HSE06 gives triclinic NiCu7Zn4 (P-1, triclinic) a near-Fermi-level density of states (DOS, window half-width ≈ 0.4 eV) of 0.243 states/eV per atom. SG4 gives Sn(In) in hexagonal Cu3In (P63/mmc, hexagonal) (1 in every 6 substituted) a near-Fermi-level density of states (DOS, window half-width ≈ 0.4 eV) of 0.313 states/eV per atom. PBEsol gives V(C)^0 (next to 6 Ti) in rhombohedral Ta2Ti3C5 (R-3m, rhombohedral) (40 atoms/cell) a near-Fermi-level density of states (DOS, window half-width ≈ 0.4 eV) of 0.282 states/eV per atom. OFR2 predicts that V(Sb)^0 (next to 3 Cu) in hexagonal Ba2PtCuSb2 (P-6m2, hexagonal) (24 atoms/cell) has a near-Fermi-level density of states (DOS, window half-width ≈ 0.4 eV) of 0.330 states/eV per atom.